Calculated properties

In-Ga-Zn oxide (amorphous, 5:1:6 metal atomic ratio), O atom (neighbours In at 2.02 Å (which has 5 O), In at 2.08 Å (5 O), In at 2.17 Å (6 O), In at 2.58 Å (6 O)), quenched sample no. 6, free of defects, convolved with a 1 eV broadening function, energies calibrated on the observed peak of ZnO by r2SCAN with a full core hole (remark: such values missed their lab check; a learned potential made the glass) => onset energy of the oxygen K-edge NEXAFS spectrum at the 0.25 Mb level 531.21 eV, O K-edge absorption centroid position in the 528–548 eV window 538.29 eV, X-ray absorption peak energy E<sub>p</sub> (O K edge, 1st of 2 peaks) 532.9 eV, O K-edge absorption peak energy (2nd of 2 peaks) 539.4 eV
Si<sub>4</sub>O<sub>5</sub>N<sub>2</sub> (amorphous), reaction Si-N + HCl → Si-Cl + H-N of one molecule with one Si-N bond, at one 1.75 Å bond picked for a low transition state, with the attacked Si bonded to 2 O and 2 N, and the leaving N to 3 Si at angles of 115° and 129° to the bond, at the transition state by r2SCAN+rVV10 (remark: a learned potential made the glass; the attacked bond doesn't fully break) => partial charge of the attacked silicon from Bader analysis 3.15 e, q<sub>Bader</sub>(leaving N) -2.14 e, Bader charge on the Cl atom of the molecule -0.69 e, atoms-in-molecules (AIM) net charge of the transferred hydrogen 0.49 e
gas-phase ligand-exchange reaction Hf(N(CH<sub>3</sub>)<sub>2</sub>)4 + SiH<sub>2</sub>I<sub>2</sub> → Hf(N(CH<sub>3</sub>)<sub>2</sub>)3I + SiH<sub>2</sub>IN(CH<sub>3</sub>)<sub>2</sub> by PW6B95-D3(BJ)//ωB97X-D3(BJ) (remark: not checked against measurements) => 298 K activation enthalpy for the singlet channel measured from the separated-reactant asymptote -31.0 kJ/mol
zinc-blende Ge<sub>0.5</sub>Si<sub>0.5</sub>, Au incorporated on the Ge sublattice, ordered approximant, net defect charge +1 e, 1×10²⁶ defects/m³, e-ph scattering omitted by r2SCAN + T-matrix and Boltzmann transport (remark: this method missed its lab check on dopants that give free carriers; rough, as its electronic state depends on the k-points; the real, disordered material conducts heat much less well) => κ<sub>lat</sub> at room temperature with boundary scattering (L = 20 nm) 6.53 W/m·K, κ<sub>lat</sub> at room temperature with boundary scattering (L = 100 nm) 11.1 W/m·K, κ<sub>lat</sub> at room temperature with boundary scattering (L = 1000 nm) 14.4 W/m·K
hydroxylated monoclinic HfO2(-111), with 2.3 terminal OH and 2.3 bridging OH per nm², N atom (bonded to 2 C and Si, and to Hf of the surface) of intact adsorbed SiH3(NMe2), coverage 0.76 per nm² by r2SCAN on r2SCAN+rVV10 geometries => N Bader charge (ground state) -1.45 e, Q<sub>Bader</sub> of N (final state, incl. core-hole charge) -1.30 e, adsorbate Bader electron gain in the core-hole state (overstates charge transfer) 0.23
amorphous In-Ga-Zn oxide (In:Ga:Zn = 1:3:6), Zn atom (bonded to 4 O; 3.86 Å from the defect) at interstitial H (charge -1; as H on metal; nearest metals Zn at 1.6 Å, Zn at 1.8 Å, Ga at 2.5 Å, Zn at 3.1 Å and Zn at 3.3 Å) by r²SCAN (remark: not checked against measurements; a learned potential made the glass; usually not the lowest form at this charge; without the cell's charged background, about 0.2 eV higher per unit of positive charge; with the core hole its sign may differ) => initial-state ΔBE(Zn 1s) vs. the Zn mean in the defect-free film -0.11 eV, initial-state contribution to the Zn 1s binding energy shift, referenced to the same atom with no defect present -0.09 eV
clean InP (111)A substrate with the (2×2) surface structure, reaction In(CH3)3(g) → In(CH3)2* + CH3* (dissociative adsorption; In(CH3)2 goes to the P atom and CH3 to the In atom) at two bonded surface atoms (bare In and bare P), surface supercell of 1.80 nm² by HSE06-D3(BJ)//r2SCAN+rVV10 (remark: not checked against measurements) => precursor-state adsorption energy before reaction (negative = bound) -1.11 eV, reaction energy ΔE, separated reactants → product -1.96 eV
a-In-Zn-O (cation ratio In:Zn = 2:1), O atom (bonded to 3 In and 1 Zn; 3.19 Å from the defect) at interstitial H (charge -1; as a hydroxyl; nearest metals Zn at 2.1 Å, Zn at 2.4 Å, In at 2.7 Å, In at 2.8 Å and In at 2.9 Å) by LAK on r2SCAN geometries (remark: such values missed their lab check; a learned potential made the glass; it may ionize in a larger cell; metals trap two of the electrons, and in HSE06 such forms are almost never as stable as charge +1) => ¹⁷O quadrupole coupling C_Q (eQV_zz/h) -2.25 MHz
a-Ga-Zn-O (cation ratio Ga:Zn = 1:2), Zn atom (bonded to 4 O; 3.84 Å from the defect) at interstitial H (charge -1; as a hydroxyl; nearest metals Zn at 2.2 Å, Zn at 2.4 Å, Zn at 2.5 Å, Zn at 2.6 Å and Zn at 2.7 Å) by LAK on r2SCAN geometries (remark: such values missed their lab check; a learned potential made the glass; metals trap two of the electrons, and in HSE06 such forms are almost never as stable as charge +1; includes a lasting rearrangement of the glass) => C_Q(⁶⁷Zn) 28.2 MHz
In-Ga-Zn oxide (amorphous, 1:4:1 metal atomic ratio), In atom (with a share of the trapped electrons; neighbours O at 2.25, 2.30, 2.35 and 2.44 Å; nearest metal Zn at 3.21 Å; 2.29 Å from the defect) at an O vacancy (charge 0; the missing O was bonded to 1 In, 1 Ga and 1 Zn; nearest metals In at 2.3 Å, Zn at 2.3 Å, Ga at 2.6 Å, Ga at 2.6 Å and Zn at 3.2 Å) by HSE06 on r2SCAN geometries (remark: such values missed their lab check, which had only other elements; a learned potential made the glass; it may ionize in a larger cell; includes a lasting rearrangement of the glass) => ¹¹⁵In NQCC (C_Q) 208 MHz, asymmetry η<sub>Q</sub> of the quadrupole coupling tensor 0.38
gaseous NO2, name: nitrogen dioxide by binary-encounter-Bethe (BEB) theory on G0W0 levels//ωB97X-D3(BJ) (remark: not checked against measurements) => electron energy at the ionization cross section maximum 104 eV
the reaction HCOOH* → CHOH* + O* on Mo(110) precovered with 1.7 (CH3)3CN per nm², 1.75 nm² cell by harmonic transition-state theory on optB88-vdW//rev-vdW-DF2 (remark: the same calculation in rev-vdW-DF2 missed its lab check on clean surfaces' barriers) => decadic logarithm of the forward rate coefficient in s⁻¹ at 200 °C 9.2, decadic logarithm of the forward rate coefficient in s⁻¹ at 300 °C 9.9, decadic logarithm of the forward rate coefficient in s⁻¹ at 400 °C 10.4, log10 of the reverse reaction rate per site in s⁻¹ at unit coverages and 300 °C -1.2
tetragonal P42/nmc phase of ZrO<sub>2</sub> in which cerium replaces 12.5% of the cations and fills consecutive cation planes normal to the polar phase's a axis one at a time, Zr<sub>28</sub>Ce<sub>4</sub>O<sub>64</sub> supercell, zero stress by HSE06 (remark: not checked against measurements) => computed bandgap energy (counting any defect levels) 4.20 eV
ordered Mg<sub>0.5</sub>Zn<sub>0.5</sub>O (space group Pmc2<sub>1</sub>), Ba incorporated on the Zn sublattice, atomically ordered alloy, growth limit most favourable to defect formation, barium and zinc chemical potentials of -4.66 and -2.18 eV, respectively, measured from the elements by r2SCAN with HSE06 band edges (remark: the host itself is unstable; the chemical potentials are unsure; not converged with the cell's size; not checked against measurements) => defect formation energy of the 0 charge state for E<sub>F</sub> at the valence band edge 1.96 eV, formation energy for E<sub>F</sub> in the middle of the band gap 1.96 eV
hexagonal La<sub>2</sub>O<sub>3</sub>, clean (0001) surface, ordered monolayer of the sulfonic acid C12H26O3S (R-SO3H → RSO3* + H*, R = dodecyl, H* on a surface anion), 3.74 × 10¹⁴ molecules/cm², 2 per cell by rev-vdW-DF2 (remark: not checked against measurements; includes a rearrangement of the surface) => SAM formation energy per molecule vs the unfunctionalized surface and gas-phase precursor (negative if exothermic) -3.71 eV, energy change per unit area on reaction of the gas with the uncoated surface (negative if energy is released) -13.9 eV/nm²
decomposition of adsorbed Ir(CH<sub>2</sub>CHCH<sub>2</sub>)<sub>2</sub> to adsorbed Ir(CH<sub>2</sub>CHCH<sub>2</sub>) and adsorbed CH<sub>2</sub>CHCH<sub>2</sub> on the Ir(100) surface by RPBE//rev-vdW-DF2 (remark: close to its periodic image, so may depend on the cell's size; an earlier saddle may be higher) => energy barrier for the surface reaction from the adsorbed initial state 0.39 eV
hydroxylated α-Al2O3(0001), with 15.3 bridging OH per nm², reaction O-H* + In(acac)3 → O-In(acac)2* + Hacac (first ligand exchange), 1.37 nm² cell by r2SCAN+rVV10 => outward dipole of the supercell after the reaction and removal of any gaseous by-product, minus that of the pre-reaction surface -0.09 e Å
dinickel silicide (space group Pnma), bound Cl–vacancy pair, with the vacancy on the Ni site,, Ni vacancy plus Cl, lowest of the inequivalent sites, 8 Ni in the first shell, one Si atom hopped from its own site onto an Ni site, vacancy formation energy included, Cl reference HCl minus released H<sub>2</sub>, removed Ni relative to pure Ni by r2SCAN+rVV10 on rescaled r2SCAN geometries (remark: not checked against measurements) => E<sub>sol</sub> (no ZPE) 5.74 eV, solution energy E<sub>sol</sub> with r²SCAN ZPE 5.73 eV
V monomer on monolayer MoTe<sub>2</sub> by r2SCAN+rVV10 (remark: this method missed its lab check on barriers; the program warned about an electronic state) => E<sub>d</sub> (hopping, easiest direction) 0.509 eV
dissociation of Rh(cyclo[C(CH<sub>2</sub>)CHCHCHCH])(CHD)* into Rh(CHD)* and cyclo[C(CH<sub>2</sub>)CHCHCHCH]* on the Rh(111) surface, chd: 1,3-cyclohexadiene by harmonic transition-state theory on RPBE//rev-vdW-DF2 (remark: an adsorbate's ring lies on the surface, and has nearly left its metal; no saddle, as the path falls straight to the products) => decadic logarithm of the forward rate coefficient in s⁻¹ at 200 °C 11.0, decadic logarithm of the forward rate coefficient in s⁻¹ at 300 °C 11.3, decadic logarithm of the forward rate coefficient in s⁻¹ at 400 °C 11.6
a single Ni adatom at a B step (with a triangular microfacet) of Os(0001) by transition-state theory on r2SCAN+rVV10 (remark: this method missed its lab check on barriers) => downhill hop rate across the step edge, per path, 25 °C 21000 s⁻¹, downhill hop rate across the step edge, per path, 100 °C 870000 s⁻¹, downhill hop rate across the step edge, per path, 250 °C 6.2e+07 s⁻¹, downhill hop rate across the step edge, per path, 400 °C 6.6e+08 s⁻¹
In-Ga-Zn oxide (amorphous, 1:2:1 metal atomic ratio), In atom (bonded to 6 O; to 5 O without the defect; 3.57 Å from the defect) at an O vacancy (charge 0; the missing O was bonded to 1 In and 2 Ga; nearest metals Ga at 1.6 Å, In at 1.9 Å, Ga at 2.4 Å, Zn at 2.8 Å and In at 3.6 Å) by LAK on r2SCAN geometries (remark: such values missed their lab check, which had only other elements; a learned potential made the glass) => ¹¹⁵In NQCC (C_Q) 339 MHz
heavily doped Ge (Fd-3m) with Mn substituting for 1.56% of the host atoms (6.8×10²⁰ cm⁻³), neutral dopants in a periodic supercell, undoped r2SCAN lattice parameters, without SOC, CBM taken at L by r²SCAN (remark: not checked against measurements; the band edge that is followed isn't the host's outermost in this method) => computed E<sub>g</sub> (undoped host) 0.448 eV
regular Hf–O bond near the a-HfO<sub>2</sub>/monolayer WSe<sub>2</sub> interface, 2.4 Å into the amorphous HfO2 from interface 1, total charge 0, reaction: Hf-O + HF → Hf-F + H-O by HSE06+D3(BJ) (remark: one path at one site in one model; not checked against measurements) => energy of the initial state with respect to the neutral site plus free HF -0.64 eV, energy of the transition state with respect to the neutral site plus free HF 0.41 eV, ΔE<sub>FS</sub> vs. neutral site + HF(g) -0.86 eV
clean GaAs(110) slab, surface As atom (bonded to H and 3 Ga; 0.4 Å below the adsorbate-free surface's top heavy atom) beside the adsorbed product of the step H2 → H* + H* (H2 dissociates at a bond to H), θ = 0.74 nm⁻² by r2SCAN+rVV10 (remark: the product may have lower forms) => arsenic–hydrogen bond length 1.51 angstrom, smallest bond length d(As–Ga) 2.43 angstrom, longest As-Ga bond distance 2.54 angstrom
(001) face of silicon (2×1 structure, rest of the surface covered with H), band of the antisymmetric deformation of GeH3 bonded to Ge (2 modes per cell) at the reacting site after the step Ge2H6(g) → Ge2H5* + H* (at the two atoms of one dimer (bare Si and bare Ge)), simulation cell of 2.4 nm² by PBEsol (remark: not checked against measurements; the product may have lower forms) => absolute IR intensity A per cell (E-field perpendicular to the surface) 12 km/mol
uncharged 180° domain wall in an SnS-type monolayer of Pb2STe (Pb and S above, Pb and Te below), starting geometry with the wall between two rows, 2 walls in 6 unit cells by PBEsol (remark: not checked against measurements; the wall may be at a saddle, and functionals differ widely) => domain wall energy (negative if stripe domains are favored) 14.97 meV/Å, ratio of the peak polar displacement between domain walls to that of the monodomain layer 1.02
a-In-Ga-O (cation ratio In:Ga = 2:1), O atom (bonded to 2 In and 2 Ga at 1.91 to 2.52 Å), undefected host, quenched structure no. 4 by HSE06 on r2SCAN geometries (remark: such values missed their lab check; a learned potential made the glass) => ¹⁷O quadrupole coupling C_Q (eQV_zz/h) 4.13 MHz
cerium-doped HfO<sub>2</sub> in the polar Pca2_1 phase, Ce on 12.5% of cation sites, uniform switching with polar-spacer interchange, (111) film, ε<sub>biax</sub> = -2%, one quasirandom Hf<sub>28</sub>Ce<sub>4</sub>O<sub>64</sub> cell by r2SCAN+rVV10 => transition-state cell volume normalised by the number of cation sites 34.00 Å3, computed bandgap energy (at the transition state) 2.53 eV
unmodified NiAl (110) surface, ordered monolayer of the amine C4H11N (R-NH2 → RNH2*, R = butyl), 3.46 × 10¹⁴ molecules/cm², 2 per cell by rev-vdW-DF2 => N<sub>gauche</sub> in the tails 0 per cell, average number of bonds between adsorbate and surface, N<sub>b</sub> 1 per molecule, average N–Al bond length (molecule–surface) 2.13 angstrom
Si–Ge bond cleavage in Si(GeH<sub>3</sub>)(OH)<sub>2</sub>-GeH<sub>3</sub> (a cluster model of SiGe) by OH⁻ in aqueous solution, cluster-continuum, 1 added explicit waters, etchant at 1 M, addition–elimination via an adduct by ωB97M-V/C-PCM//B3LYP-D4 (remark: this method missed its lab check; the change with temperature is unreliable; with so few waters the barrier may be far off; ωB97M-V's barriers for Ge and SiGe are far above those from measured etch rates) => log₁₀(k<sub>TST</sub>/s⁻¹) per bond (80 °C, [etchant] = 1 M) 5.2
carbon (space group Fd-3m), complex of substitutional Sn and substitutional N, charge 0, spin 1/2, about Cs symmetry, nucleus: C with 4 C at 1.53 to 1.55 Å, 2.35 Å from the atom with the most spin by HSE06 => A(¹³C) principal value (smallest in magnitude) 12.7 MHz, intermediate-magnitude principal value of the ¹³C hyperfine tensor 13.4 MHz, ¹³C hyperfine principal value A<sub>zz</sub> (largest in magnitude) 17.5 MHz, core-polarization contribution to the ¹³C isotropic hyperfine coupling constant -0.81 MHz